Calculated properties

Task: estimate the r²SCAN result for Y3RhPt2Zn2In (space group Amm2).
Answer: states at the Fermi level 0.73 per eV per atom

Q: What does r²SCAN give for BaCa2Ag2In2 (space group R-3m)?
A: The states at the Fermi level is 0.93 per eV per atom.

Q: What does r²SCAN give for Mn2GaGe (space group I4mm)?
A: The states at the Fermi level is 0.32 per eV per atom.

Q: What does r²SCAN give for Ba2MgIr4Ge4 (space group Cmcm)?
A: The states at the Fermi level is 0.40 per eV per atom.